Within hybrid DFT (HSE06), Sr12Al14O33 (S12A7) in P1, No. 1 is found to have a calculated band gap of 4.03 eV.